{"formula": "TaMoAu", "sg": "Cmmm", "xc": "r2SCAN", "mean distance from Mo to its 12 nearest neighbours [Å]": 2.910}